compound & system & theory & remark & band position (harmonic approximation) [cm^-1] \\
\hline
α-cristobalite SiO2(101) with a single-silanol density of 4.9 nm⁻² & gain peak (mostly the O-H stretch of hydrogen-bonded OH bonded to Si; the lower in wavenumber of 2 such) in the infrared difference spectrum (after less before, reacting groups only, field normal to the surface, 20 cm-1 line width) of the step O-H* + HfCp(NMe2)3 → O-Hf(C5H5)(NMe2)2* + HNMe2, computational cell 1.6 nm² in area & r2SCAN+rVV10 & such values missed their lab check in r2SCAN+rVV10; the product may have lower forms & 2596 \\